{"formula": "Co", "sg": "Fm-3m", "case": "step along [010] on the (100) surface, unreconstructed, one layer high, from the vicinal (301) surface with terraces 5.2 Å wide", "xc": "r²SCAN+rVV10 on rescaled PBEsol geometries", "remark": "such dipoles came out smaller than the few measured ones", "step dipole moment per period (positive if it lowers the work function) [D]": 0.060}